Computed values

Compound & Case & Functional & Remark & Result \\
\hline
hydrogen interstitial in the subsurface region of Ru(10-11) & the most weakly bound atom of an adsorbed layer of 15.1 H atoms/nm² (10 per cell), with the others left on the surface, most stable site 2.15 to 4.3 Å deep & rev-vdW-DF2 & - & maximum displacement d_max of any host atom in response to all H in the supercell 0.08 angstrom; host-lattice strain energy per cell due to all H atoms 0.27 eV \\
atomic O adsorbate on the Sc-terminated ScSi (010) facet & axes c < a < b, the most weakly bound atom of an adsorbed layer of 10.3 O atoms/nm² (6 per cell), with the others left on the surface, most stable site & rev-vdW-DF2 & metastable, as a structure with a displaced host atom lies lower & maximum displacement d_max of any host atom in response to all O in the supercell 0.90 angstrom; host-lattice strain energy per cell due to all O atoms 5.05 eV \\